With r²SCAN+U+rVV10, we obtain for CrOBr [Pmmn, #59] a bulk modulus K of 49 GPa.
With DFT-PBEsol, we obtain for Zr6C5 [C2/m, #12] a mean atomic volume of 14 Å3/atom.
With r²SCAN+rVV10, we obtain for ZrSrTe3 [Pnma, #62] a mean atomic volume of 32 Å3/atom.
Calculations on sigma-Ni2P2O7 [P21/c, #14] with r²SCAN+U yield a shear modulus of 73 GPa and a Young's modulus of elasticity of 186 GPa.
Calculations on interstitial Cl in Ca2Bi10O17 [P1] with r²SCAN+rVV10, against HSE06's band edges yield a donor CTL below the CB minimum of 2.24 eV, an E_A − E_V of 1.23 eV and a min(E_T − E_V, E_C − E_T) for the deepest defect level of 1.23 eV.
With DFT-r2SCAN, we obtain for VTiO3 (10-14) [R3c, #161] (remark: may be polar) an E_surf of 1.7 J/m².
Calculations on Ga2CoHf6 (21-30) [P-62m, #189] with DFT-r2SCAN yield an E_surf of 2.0 J/m².
With r²SCAN+U, we obtain for NbCu28La3O48 [P1, #1] a volumetric mass density of 6.57 g/cm3 and an energy above the convex hull of competing phases of 130 meV atom⁻¹.